First-principles data

optB88-vdW gives tetragonal Zn2AuCaGe in No. 107 a density of states within about 0.2 eV of the Fermi level of 0.347 states/eV per atom.
HSE06 hybrid DFT gives hexagonal ZrHfSbN in No. 187 a density of states within about 0.2 eV of the Fermi level of 0.341 states/eV per atom.
vdW-DF3-opt1 predicts that hexagonal ZnSc3C in No. 176 (cell parameters taken from Sc3ZnO) has a density of states within about 0.2 eV of the Fermi level of 0.702 states/eV per atom.
TM gives tetragonal ZnLiZrSc in No. 99 a density of states within about 0.2 eV of the Fermi level of 1.030 states/eV per atom and a mean Fermi velocity of 1.616 10⁵ m/s.
HSE06 hybrid DFT predicts that hexagonal AlHfNi6 in No. 187 has a density of states within about 0.2 eV of the Fermi level of 0.223 states/eV per atom, a shear modulus (Hill average) of 71.05 GPa, a Young's modulus (Hill average) of 189.7 GPa, an elastic constant C11 of 293.5 GPa, an elastic constant C12 of 141.2 GPa and an elastic constant C13 of 129.7 GPa.
GGA-PBEsol gives tetragonal CuRh2Ti in No. 123 a density of states within about 0.2 eV of the Fermi level of 0.909 states/eV per atom, a mean Fermi velocity of 2.735 10⁵ m/s, a shear modulus (Hill average) of 97.09 GPa, a Young's modulus (Hill average) of 254.9 GPa, an elastic constant C11 of 323.6 GPa and an elastic constant C12 of 162.1 GPa.
r2SCAN meta-GGA predicts that tetragonal Mn2ScSi2 in No. 139 (cell parameters taken from ErMn2Si2) has a density of states within about 0.2 eV of the Fermi level of 0.606 states/eV per atom, a spin polarisation near the Fermi level of -18.13 % and a largest spin moment on one atom of 2.524 μB.
HSE06 hybrid DFT gives tetragonal Pd3Pt2 in No. 139 (+1.5% biaxial strain in (110), no Poisson relaxation) a density of states within about 0.2 eV of the Fermi level of 1.370 states/eV per atom, an energy relative to the unstrained cell of 8.580 meV/atom and a mean in-plane stress, positive in tension of 5.890 GPa.
r2SCAN+SOC predicts that rhombohedral Ga4InP2Sb3 in No. 160 (at 2 GPa) has a density of states within about 0.2 eV of the Fermi level of 0.016 states/eV per atom.
HSE06 hybrid DFT gives MgPd2Cu in P4/mmm a density of states within about 0.2 eV of the Fermi level of 0.153 states/eV per atom and a mean Fermi velocity of 10.34 10⁵ m/s.
LAK predicts that orthorhombic ordered Sn1.5Ge0.5C in No. 44 has a density of states within about 0.2 eV of the Fermi level of 0.026 states/eV per atom.
r2SCAN meta-GGA predicts that tetragonal LiTi in No. 129 (remark: doubtful) has a density of states within about 0.2 eV of the Fermi level of 0.807 states/eV per atom and a mean Fermi velocity of 2.817 10⁵ m/s.